Computed values

When V14WAl in Cmmm is calculated with DFT-r2SCAN, the minimum V–V interatomic distance is 2.49 angstrom, the nearest-neighbour V–W distance is 2.61 angstrom and the nearest-neighbour V–Al distance is 2.64 angstrom.